1. perovskite barium stannate, neutral interstitial barium, 40 atoms per supercell: r²SCAN0 theoretical gap between filled and empty levels 0.000 eV